Computed values

Q: What does HSE12s give for aluminum-site nickel in MnAl (manganese aluminum) in Pm-3m (1 out of 16)?
A: The density of states within about 0.4 eV of the Fermi level is 0.279 states/eV per atom, the spin polarisation near the Fermi level is -44.02 %, the net spin moment of the cell is 58.7 μB and the largest spin moment on one atom is 3.850 μB.

Task: estimate the HSEsol result for Bi substituting for Sn (site 1 of 2) in Pd12AgSn3 in P4/mmm (1 in 6).
Answer: density of states within about 0.4 eV of the Fermi level 0.442 states/eV per atom

Q: What does r2SCAN give for iron-site chromium in ScFeIn5 in Pmmm (1 out of 4)?
A: The density of states within about 0.4 eV of the Fermi level is 0.416 states/eV per atom, the spin polarisation near the Fermi level is -1.71 %, the net spin moment of the cell is 1.674 μB and the largest spin moment on one atom is 3.602 μB.

Task: estimate the r2SCAN+rVV10 result for a neutral palladium antisite on the zinc site in ZrPd6Zn in P4/mmm (supercell of 32 atoms).
Answer: density of states within about 0.4 eV of the Fermi level 0.626 states/eV per atom

Q: What does HSE06 give for zirconium-site titanium in ZrRuRhGa in F-43m (1 out of 8)?
A: The density of states within about 0.4 eV of the Fermi level is 0.083 states/eV per atom.

Q: What does PBEsol give for Ge substituting for Al (next to 8 Al and 4 Ti) in TiMoAl6 in P4/mmm (1 in 24)?
A: The density of states within about 0.4 eV of the Fermi level is 0.403 states/eV per atom.

Q: What does r2SCAN+SOC give for a neutral Cu vacancy in MgSc4PtCu2 in R-3m (32-atom cell)?
A: The density of states within about 0.4 eV of the Fermi level is 0.743 states/eV per atom.

Q: What does r2SCAN+SOC give for tantalum-site hafnium in TiTa2 in I4/mmm (1 out of 18)?
A: The density of states within about 0.4 eV of the Fermi level is 1.488 states/eV per atom.